When the reaction Al* + 3 F* + PMe3(g) → Al vacancy + AlF3(PMe3)(g) at a top Al atom (originally bonded to 6 F) on (011̄2) surface of α-AlF₃ at its hexacoordinate site (1.92 nm² cell) is calculated with HSE06-D3(BJ)//r2SCAN+rVV10 (remark: not checked against measurements), the overall reaction energy per atom removed is 3.63 eV.
When the reaction Ba* + 2 F* + 2 C2H6(g) → Ba vacancy + Ba(C2H5)2(g) + 2 HF(g) at a top Ba atom (originally bonded to 7 F) on (111) facet of BaF₂ (1.48 nm² cell) is calculated with RPBE//r2SCAN+rVV10 (remark: r2SCAN+rVV10 missed its lab check on which materials etch), the overall reaction energy per atom removed is 10.13 eV.
When the reaction Zr* + 4 F* + 4 HBr(g) → Zr vacancy + ZrBr4(g) + 4 HF(g) at a top Zr atom (originally bonded to 6 F) on ZrF₄ in the amorphous phase (1.39 nm² cell) is calculated with r2SCAN+rVV10 (remark: this method missed its lab check on which materials etch; one site of one small amorphous model), the overall reaction energy per atom removed is 3.67 eV.
We ran RPBE//r2SCAN+rVV10 on the etch reaction GaF3(s) + 2 Hdmae(g) → GaF(dmae)2(g) + 2 HF(g) (dmae = 2-dimethylaminoethoxide) of GaF₃(s) [R-3c] (remark: only r2SCAN+rVV10 has a lab check's verdict) and found that its overall reaction energy per atom removed is 0.71 eV.
We ran r2SCAN+rVV10 on the reaction Sc* + 3 F* + 2 Ga(NMe2)3(g) → Sc vacancy + ScF(NMe2)2(g) + 2 GaF(NMe2)2(g) at a top Sc atom (originally bonded to 6 F) on ScF₃ (100) facet at its site of sixfold coordination (1.62 nm² cell) (remark: this method missed its lab check on which materials etch; includes a rearrangement of the surface; the vacancy's form may be peculiar to r2SCAN+rVV10) and found that its overall reaction energy per atom removed is 5.71 eV.
When the reaction Zr* + 4 F* + 4 SiH4(g) → Zr vacancy + ZrH4(g) + 4 SiH3F(g) at a top Zr atom (originally bonded to 6 F) on (1̄11) surface of β-ZrF₄ (1.80 nm² cell) is calculated with HSE06-D3(BJ)//r2SCAN+rVV10 (remark: r2SCAN+rVV10 missed its lab check on which materials etch), the overall reaction energy per atom removed is 7.36 eV.
When the reaction Sn* + 4 F* + 4 HNMe2(g) → Sn vacancy + Sn(NMe2)4(g) + 4 HF(g) at a top Sn atom (originally bonded to 6 F) on (001) facet of SnF₄ (1.65 nm² cell) is calculated with HSE06-D3(BJ)//r2SCAN+rVV10 (remark: r2SCAN+rVV10 missed its lab check on which materials etch), the overall reaction energy per atom removed is 6.07 eV.
We ran ωB97M-V//r2SCAN+rVV10 on the etch reaction LaCl3(s) + NH3(g) → LaCl2(NH2)(g) + HCl(g) of LaCl₃(s) [P63/m] (remark: only r2SCAN+rVV10 has a lab check's verdict) and found that its overall reaction energy per atom removed is 5.13 eV.
We ran r2SCAN+rVV10 on the reaction Y* + 3 F* + HBr(g) → Y vacancy + YF2Br(g) + HF(g) at a top Y atom (originally bonded to 8 F) on (010) facet of YF₃ (1.66 nm² cell) (remark: this method missed its lab check on which materials etch) and found that its overall reaction energy per atom removed is 6.50 eV.
We ran HSE06-D3(BJ)//r2SCAN+rVV10 on the reaction Zr* + 4 F* + 3 HNMe2(g) → Zr vacancy + ZrF(NMe2)3(g) + 3 HF(g) at a top Zr atom (originally bonded to 6 F; already out on the surface, 6.4 Å from its lattice site) on fluorinated monoclinic ZrO₂(1̄11) surface at a F coverage of 18.0 nm⁻² (in a rebuilt form of the surface, 1.33 nm² cell) (remark: r2SCAN+rVV10 missed its lab check on which materials etch; the last uptake includes an O atom's return to its site; the surface has many rebuilt forms, and lower ones may exist; the surface is metastable, as it has a lower form) and found that its overall reaction energy per atom removed is 5.81 eV.
When the reaction Hf* + 4 F* + Hdmae(g) → Hf vacancy + HfF3(dmae)(g) + HF(g) (dmae = 2-dimethylaminoethoxide) at a top Hf atom (originally bonded to 6 F) on (100) facet of HfF₄ (1.52 nm² cell) is calculated with HSE06-D3(BJ)//r2SCAN+rVV10 (remark: r2SCAN+rVV10 missed its lab check on which materials etch), the overall reaction energy per atom removed is 2.93 eV.
When the reaction Mn* + 2 Cl* + C2H6(g) → Mn vacancy + MnCl(C2H5)(g) + HCl(g) at a top Mn atom (originally bonded to 5 Cl) on MnCl2(10-14) (1.58 nm² cell) is calculated with rev-vdW-DF2//r2SCAN+rVV10 (remark: r2SCAN+rVV10 missed its lab check on which materials etch), the overall reaction energy per atom removed is 4.43 eV.
We ran r2SCAN+rVV10 on the etch reaction ZnF2(s) + 2 CH3CN(g) → ZnF2(CH3CN)2(g) of ZnF₂(s) [P42/mnm] and found that its overall reaction energy per atom removed is 1.58 eV.
When the reaction In* + 3 F* + PEt3(g) → In vacancy + InF3(PEt3)(g) at a top In atom (originally bonded to 6 F) on (011̄2) facet of InF₃ (1.17 nm² cell) is calculated with HSE06-D3(BJ)//r2SCAN+rVV10 (remark: not checked against measurements), the overall reaction energy per atom removed is 2.94 eV.
We ran HSE06-D3(BJ)//r2SCAN+rVV10 on the reaction Al* + 3 F* + 2 PEt3(g) → Al vacancy + AlF3(PEt3)2(g) at a top Al atom (originally bonded to 3 F and 3 O) on fluorinated α-Al₂O₃ (0001) surface with an F coverage of 10.2 nm⁻² (in a rebuilt form of the surface, 1.37 nm² cell) (remark: not checked against measurements; the surface has many rebuilt forms, and lower ones may exist) and found that its overall reaction energy per atom removed is 2.14 eV.
When the reaction Cd* + 2 F* + Sn(acac)2(g) → Cd vacancy + CdF(acac)(g) + SnF(acac)(g) at a top Cd atom (originally bonded to 7 F) on (111) facet of CdF₂ (1.50 nm² cell) is calculated with rev-vdW-DF2//r2SCAN+rVV10 (remark: r2SCAN+rVV10 missed its lab check on which materials etch), the overall reaction energy per atom removed is 3.29 eV.